Calculated properties

r2SCAN gives Ba2Au3Zn4Bi (#115) a DOS at EF of 0.39 per eV per atom. r2SCAN predicts that Sr5Ag2Au (I4/mcm) has a DOS at EF of 0.57 per eV per atom.